Calculated properties

## RbAuSe (space group Cmcm), +4.5% shear strain between [001] and [010]
PBE results
direction-averaged optical dielectric constant: 4.426
direction-averaged n(0): 2.104